Formula; Symmetry; System; Method; Remark; Result
cubic Ba₂IrZnO₆; Fm3̄m, cubic; +1% biaxial strain in the (001) plane; LDA; not the ground state; "electronic DOS in a window of about ±0.2 eV centered on the Fermi energy 0.649 states/eV per atom; spin polarization near the Fermi level 16.98 %; maximum spin magnetic moment on a single atom 0.946 μB"
orthorhombic In₄GaAsP₄; Imm2, orthorhombic; -; PBEsol; -; bulk modulus B 67 GPa
Ga3AlB3N7; R3m; at 4 GPa; PBEsol; -; atomic volume 8.7 Å³/atom
hexagonal NbWSe₂Te₂; P6̄m2, hexagonal; -; LDA; -; theoretical electronic band gap 0.00 eV
Ta2GeSi3; Amm2; -; MS-PBEl; -; atomic volume 14.9 Å³/atom
orthorhombic LaYRu₂Co₂B₄; C222, orthorhombic; +1.5% uniaxial strain along [100], other dimensions held; CHGNet 0.3.0 (machine-learned potential); without LO-TO splitting; ω_max(Γ) 519 cm^-1
monoclinic Cu₂SiS₃; Cc, monoclinic; +1.8% shear strain between [010] and [100]; HSE06; -; lowest optical phonon frequency at Γ (imaginary shown as negative) 64.11 cm^-1
C40 VSi2; P6222; -; rMS-RPBEl; -; electronic DOS in a window of about ±0.2 eV centered on the Fermi energy 0.564 states/eV per atom